Simulation summary

La3Cu3Bi4 (No. 220) | r2SCAN | total magnetic moment per atom 0.00 μ_B/atom
beta-SeO2 | r2SCAN+rVV10 | total magnetic moment per atom 0.00 μ_B/atom